Formula  Symmetry  Functional  Largest site-resolved magnetic moment [Bohr magnetons]  Magnetization [T]  abs((N_↑ − N_↓)/(N_↑ + N_↓)) at E_F [%]  Energy gain of the FM state over the most stable alternative spin configuration [meV per magnetic atom]  experiment
Ni2MnGa  Fm-3m  PBEsol  3.19  1.00  28  70  ordered moment 3.86 μB (L2_1, for Mn), saturation magnetisation 0.603 T (Heusler, 290 K)